First-principles data

Calculations on a Zn atom (bonded to 4 O; 3.90 Å from the defect) at an O vacancy (charge +2; the missing O was bonded to 2 Ga and 1 Zn; nearest metals Ga at 2.0 Å, Ga at 2.4 Å, Zn at 2.7 Å, Ga at 3.5 Å and Ga at 3.7 Å) in amorphous Ga-Zn mixed oxide with a molar Ga-to-Zn ratio of 1:1 with r2SCAN (remark: not checked against measurements; a learned potential made the glass; without the cell's charged background, about 0.2 eV higher per unit of positive charge; with the core hole its sign may differ) yield an initial-state contribution to the Zn 1s binding energy shift from the average over Zn atoms in the defect-free film of -0.12 eV and a change in the atom's initial-state Zn 1s binding energy on introducing the defect of -0.10 eV.
With r2SCAN, we obtain for a Zn atom (bonded to 4 O; 3.18 Å from the defect) at an O vacancy (charge 0; the missing O was bonded to 1 Ga and 2 Zn; nearest metals Ga at 1.5 Å, Zn at 1.5 Å, Zn at 1.8 Å, Ga at 3.1 Å and Zn at 3.2 Å) in amorphous Ga-Zn mixed oxide with a molar Ga-to-Zn ratio of 1:5 (remark: not checked against measurements; a learned potential made the glass; with the core hole its sign may differ) an initial-state contribution to the Zn 1s binding energy shift from the average over Zn atoms in the defect-free film of 0.26 eV and a change in the atom's initial-state Zn 1s binding energy on introducing the defect of -0.04 eV.
Calculations on a Zn atom (bonded to 4 O; 3.43 Å from the defect) at an O vacancy holding one H (charge -1; as H on metal; the missing O was bonded to 3 In and 1 Zn; nearest metals In at 2.2 Å, In at 2.2 Å, Zn at 2.3 Å, In at 2.3 Å and In at 3.1 Å) in amorphous In-Zn mixed oxide with a molar In-to-Zn ratio of 1:2 with r2SCAN (remark: not checked against measurements; a learned potential made the glass; it may ionize in a larger cell; metals trap two of the electrons, and in HSE06 such forms are almost never as stable as charge +1; without the cell's charged background, about 0.2 eV higher per unit of positive charge; with the core hole its sign may differ) yield an initial-state contribution to the Zn 1s binding energy shift from the average over Zn atoms in the defect-free film of -0.13 eV and a change in the atom's initial-state Zn 1s binding energy on introducing the defect of 0.04 eV.
Calculations on a Zn atom (bonded to 4 O; 3.81 Å from the defect) at an O vacancy (charge +2; the missing O was bonded to 1 In and 3 Zn; nearest metals In at 1.9 Å, Zn at 2.2 Å, Zn at 2.6 Å, Zn at 3.0 Å and Zn at 3.3 Å) in amorphous In-Zn mixed oxide with a molar In-to-Zn ratio of 1:1 with r2SCAN (remark: not checked against measurements; a learned potential made the glass; includes a lasting rearrangement of the glass; without the cell's charged background, about 0.2 eV higher per unit of positive charge; with the core hole its sign may differ) yield an initial-state contribution to the Zn 1s binding energy shift from the average over Zn atoms in the defect-free film of 0.21 eV and a change in the atom's initial-state Zn 1s binding energy on introducing the defect of 0.30 eV.
With r2SCAN, we obtain for a Zn atom (bonded to 4 O; 2.75 Å from the defect) (the lower in shift of 2 such) at interstitial H (charge +1; as a hydroxyl; nearest metals In at 2.5 Å, Zn at 2.6 Å, In at 2.6 Å, Zn at 2.7 Å and Zn at 2.8 Å) in amorphous multicomponent oxide with In, Ga and Zn cations in a mole ratio of 2:1:3 (remark: not checked against measurements; a learned potential made the glass; without the cell's charged background, about 0.2 eV higher per unit of positive charge; with the core hole its sign may differ) an initial-state contribution to the Zn 1s binding energy shift from the average over Zn atoms in the defect-free film of -0.30 eV and a change in the atom's initial-state Zn 1s binding energy on introducing the defect of 0.12 eV.
With r2SCAN, we obtain for a Zn atom (bonded to 3 O and 1 H; to 3 O without the defect; 1.79 Å from the defect) at interstitial H (charge -1; as H on metal; nearest metals Zn at 1.7 Å, Zn at 1.8 Å, Zn at 1.9 Å, Zn at 2.6 Å and Zn at 3.3 Å) in amorphous Ga-Zn mixed oxide with a molar Ga-to-Zn ratio of 1:2 (remark: not checked against measurements; a learned potential made the glass; usually not the lowest form at this charge; without the cell's charged background, about 0.2 eV higher per unit of positive charge; with the core hole its sign may differ) an initial-state contribution to the Zn 1s binding energy shift from the average over Zn atoms in the defect-free film of 0.28 eV and a change in the atom's initial-state Zn 1s binding energy on introducing the defect of -0.14 eV.
With r2SCAN, we obtain for a Zn atom (bonded to 4 O; 3.63 Å from the defect) at interstitial H (charge -1; as H on metal; nearest metals Zn at 1.6 Å, Zn at 1.7 Å, Zn at 2.4 Å, Zn at 2.5 Å and In at 3.1 Å) in amorphous In-Zn oxide (In:Zn = 1:5) (remark: not checked against measurements; a learned potential made the glass; usually not the lowest form at this charge; without the cell's charged background, about 0.2 eV higher per unit of positive charge; with the core hole its sign may differ) an initial-state contribution to the Zn 1s binding energy shift from the average over Zn atoms in the defect-free film of -0.27 eV and a change in the atom's initial-state Zn 1s binding energy on introducing the defect of -0.35 eV.
With r2SCAN, we obtain for a Zn atom (neighbours O at 1.95, 1.97, 2.01 and 2.14 Å; nearest metal In at 3.12 Å) in amorphous In-Zn mixed oxide with a molar In-to-Zn ratio of 2:1 (quenched structure 7, no defects) (remark: not checked against measurements; a learned potential made the glass) an initial-state contribution to the Zn 1s binding energy shift from the average over Zn atoms in the defect-free film of 0.10 eV.
With r2SCAN, we obtain for a Zn atom (neighbours O at 1.89, 1.96, 1.98 and 2.05 Å; nearest metal Ga at 2.98 Å; 2.34 Å from the defect) at interstitial H (charge +1; as a hydroxyl; nearest metals Zn at 2.3 Å, Ga at 2.4 Å, Zn at 2.5 Å, Ga at 2.7 Å and Ga at 3.2 Å) in amorphous Ga-Zn mixed oxide with a molar Ga-to-Zn ratio of 2:1 (remark: not checked against measurements; a learned potential made the glass; includes a lasting rearrangement of the glass; without the cell's charged background, about 0.2 eV higher per unit of positive charge; with the core hole its sign may differ) an initial-state contribution to the Zn 1s binding energy shift from the average over Zn atoms in the defect-free film of 0.13 eV and a change in the atom's initial-state Zn 1s binding energy on introducing the defect of -0.29 eV.
Calculations on a Zn atom (bonded to 6 O; to 5 O without the defect; 2.55 Å from the defect) at interstitial H (charge -1; as a hydroxyl; nearest metals Ga at 2.4 Å, Zn at 2.6 Å, In at 2.8 Å, Ga at 3.0 Å and Ga at 3.1 Å) in amorphous multicomponent oxide with In, Ga and Zn cations in a mole ratio of 2:3:1 with r2SCAN (remark: not checked against measurements; a learned potential made the glass; metals trap two of the electrons, and in HSE06 such forms are almost never as stable as charge +1; includes a lasting rearrangement of the glass; without the cell's charged background, about 0.2 eV higher per unit of positive charge; with the core hole its sign may differ) yield an initial-state contribution to the Zn 1s binding energy shift from the average over Zn atoms in the defect-free film of -0.51 eV and a change in the atom's initial-state Zn 1s binding energy on introducing the defect of -0.33 eV.
With r2SCAN, we obtain for a Zn atom (bonded to 4 O; 3.55 Å from the defect) at interstitial H (charge -1; as a hydroxyl; nearest metals Zn at 2.3 Å, Zn at 2.4 Å, Zn at 2.4 Å, In at 2.7 Å and Zn at 2.8 Å) in amorphous In-Zn oxide (In:Zn = 1:3) (remark: not checked against measurements; a learned potential made the glass; it may ionize in a larger cell; metals trap two of the electrons, and in HSE06 such forms are almost never as stable as charge +1; includes a lasting rearrangement of the glass; without the cell's charged background, about 0.2 eV higher per unit of positive charge; with the core hole its sign may differ) an initial-state contribution to the Zn 1s binding energy shift from the average over Zn atoms in the defect-free film of -0.04 eV and a change in the atom's initial-state Zn 1s binding energy on introducing the defect of 0.12 eV.
With r2SCAN, we obtain for a Zn atom (bonded to 5 O; 2.54 Å from the defect) at interstitial H (charge -1; as a hydroxyl; nearest metals Ga at 2.4 Å, Zn at 2.5 Å, In at 2.6 Å, In at 2.8 Å and In at 2.9 Å) in amorphous multicomponent oxide with In, Ga and Zn cations in a mole ratio of 3:1:1 (remark: not checked against measurements; a learned potential made the glass; it may ionize in a larger cell; metals trap two of the electrons, and in HSE06 such forms are almost never as stable as charge +1; includes a lasting rearrangement of the glass; without the cell's charged background, about 0.2 eV higher per unit of positive charge; with the core hole its sign may differ) an initial-state contribution to the Zn 1s binding energy shift from the average over Zn atoms in the defect-free film of -0.14 eV and a change in the atom's initial-state Zn 1s binding energy on introducing the defect of -0.08 eV.
With r2SCAN, we obtain for a Zn atom (bonded to 4 O; 3.47 Å from the defect) at interstitial H (charge -1; as H on metal; nearest metals In at 1.9 Å, Ga at 1.9 Å, Zn at 2.0 Å, Ga at 3.1 Å and Ga at 3.3 Å) in amorphous In-Ga-Zn oxide (In:Ga:Zn = 1:3:2) (remark: not checked against measurements; a learned potential made the glass; usually not the lowest form at this charge; without the cell's charged background, about 0.2 eV higher per unit of positive charge; with the core hole its sign may differ) an initial-state contribution to the Zn 1s binding energy shift from the average over Zn atoms in the defect-free film of 0.25 eV and a change in the atom's initial-state Zn 1s binding energy on introducing the defect of 0.01 eV.
Calculations on a Zn atom (bonded to 3 O; to 4 O without the defect; 3.75 Å from the defect) at interstitial H (charge -1; as H on metal; nearest metals In at 1.8 Å, In at 2.2 Å, Zn at 2.4 Å, Ga at 3.1 Å and Ga at 3.3 Å) in a-InGaZnO₄ with r2SCAN (remark: not checked against measurements; a learned potential made the glass; usually not the lowest form at this charge; includes a lasting rearrangement of the glass; without the cell's charged background, about 0.2 eV higher per unit of positive charge; with the core hole its sign may differ) yield an initial-state contribution to the Zn 1s binding energy shift from the average over Zn atoms in the defect-free film of 0.56 eV and a change in the atom's initial-state Zn 1s binding energy on introducing the defect of 0.47 eV.
With r2SCAN, we obtain for a Zn atom (bonded to 4 O; 3.92 Å from the defect) at an O vacancy (charge +2; the missing O was bonded to 1 In, 1 Ga and 1 Zn; nearest metals Zn at 2.5 Å, In at 2.8 Å, Ga at 2.9 Å, Ga at 3.2 Å and Zn at 3.3 Å) in amorphous multicomponent oxide with In, Ga and Zn cations in a mole ratio of 1:2:1 (remark: not checked against measurements; a learned potential made the glass; without the cell's charged background, about 0.2 eV higher per unit of positive charge; with the core hole its sign may differ) an initial-state contribution to the Zn 1s binding energy shift from the average over Zn atoms in the defect-free film of -0.32 eV and a change in the atom's initial-state Zn 1s binding energy on introducing the defect of -0.12 eV.
With r2SCAN, we obtain for a Zn atom (bonded to 4 O; 2.83 Å from the defect) at an O vacancy holding two H (charge 0; as one H on metal and a hydroxyl; the missing O was bonded to 2 In and 1 Ga; nearest metals Ga at 1.9 Å, In at 2.3 Å, In at 2.5 Å, Zn at 3.2 Å and Zn at 3.8 Å) in amorphous multicomponent oxide with In, Ga and Zn cations in a mole ratio of 5:1:6 (remark: not checked against measurements; a learned potential made the glass; it may ionize in a larger cell; with the core hole its sign may differ) an initial-state contribution to the Zn 1s binding energy shift from the average over Zn atoms in the defect-free film of 0.27 eV and a change in the atom's initial-state Zn 1s binding energy on introducing the defect of 0.05 eV.
With r2SCAN, we obtain for a Zn atom (bonded to 6 O; to 5 O without the defect; 2.92 Å from the defect) at interstitial H (charge -1; as a hydroxyl; nearest metals Ga at 2.3 Å, Zn at 2.4 Å, In at 2.7 Å, Zn at 2.8 Å and In at 2.9 Å) in amorphous multicomponent oxide with In, Ga and Zn cations in a mole ratio of 5:1:3 (remark: not checked against measurements; a learned potential made the glass; it may ionize in a larger cell; metals trap two of the electrons, and in HSE06 such forms are almost never as stable as charge +1; includes a lasting rearrangement of the glass; without the cell's charged background, about 0.2 eV higher per unit of positive charge; with the core hole its sign may differ) an initial-state contribution to the Zn 1s binding energy shift from the average over Zn atoms in the defect-free film of -0.95 eV and a change in the atom's initial-state Zn 1s binding energy on introducing the defect of -0.62 eV.
With r2SCAN, we obtain for a Zn atom (bonded to 4 O; 2.73 Å from the defect) at an O vacancy (charge +2; the missing O was bonded to 2 In and 1 Zn; nearest metals Zn at 2.2 Å, In at 2.3 Å, In at 2.4 Å, Zn at 2.7 Å and In at 3.0 Å) in amorphous multicomponent oxide with In, Ga and Zn cations in a mole ratio of 3:1:2 (remark: not checked against measurements; a learned potential made the glass; includes a lasting rearrangement of the glass; without the cell's charged background, about 0.2 eV higher per unit of positive charge; with the core hole its sign may differ) an initial-state contribution to the Zn 1s binding energy shift from the average over Zn atoms in the defect-free film of -0.15 eV and a change in the atom's initial-state Zn 1s binding energy on introducing the defect of 0.22 eV.
Calculations on a Zn atom (bonded to 5 O; 3.15 Å from the defect) at an O vacancy holding one H (charge -1; as H on metal; the missing O was bonded to 3 In and 1 Zn; nearest metals In at 2.0 Å, In at 2.0 Å, Zn at 2.3 Å, In at 2.7 Å and Zn at 3.2 Å) in amorphous multicomponent oxide with In, Ga and Zn cations in a mole ratio of 4:2:3 with r2SCAN (remark: not checked against measurements; a learned potential made the glass; it may ionize in a larger cell; metals trap two of the electrons, and in HSE06 such forms are almost never as stable as charge +1; without the cell's charged background, about 0.2 eV higher per unit of positive charge; with the core hole its sign may differ) yield an initial-state contribution to the Zn 1s binding energy shift from the average over Zn atoms in the defect-free film of -0.31 eV and a change in the atom's initial-state Zn 1s binding energy on introducing the defect of -0.02 eV.
With r2SCAN, we obtain for a Zn atom (bonded to 4 O; 3.07 Å from the defect) at interstitial H (charge +1; as a hydroxyl; nearest metals Zn at 2.3 Å, Zn at 2.4 Å, Ga at 2.5 Å, Zn at 2.6 Å and Ga at 2.7 Å) in amorphous multicomponent oxide with In, Ga and Zn cations in a mole ratio of 1:3:6 (remark: not checked against measurements; a learned potential made the glass; without the cell's charged background, about 0.2 eV higher per unit of positive charge; with the core hole its sign may differ) an initial-state contribution to the Zn 1s binding energy shift from the average over Zn atoms in the defect-free film of -0.03 eV and a change in the atom's initial-state Zn 1s binding energy on introducing the defect of 0.14 eV.
With r2SCAN, we obtain for a Zn atom (bonded to 4 O; 3.11 Å from the defect) at an O vacancy holding one H (charge +1; as H on metal; the missing O was bonded to 2 In and 2 Zn; nearest metals In at 1.9 Å, Zn at 2.0 Å, Zn at 2.2 Å, In at 3.0 Å and Ga at 3.0 Å) in amorphous multicomponent oxide with In, Ga and Zn cations in a mole ratio of 1:1:4 (remark: not checked against measurements; a learned potential made the glass; without the cell's charged background, about 0.2 eV higher per unit of positive charge; with the core hole its sign may differ) an initial-state contribution to the Zn 1s binding energy shift from the average over Zn atoms in the defect-free film of 0.00 eV and a change in the atom's initial-state Zn 1s binding energy on introducing the defect of 0.07 eV.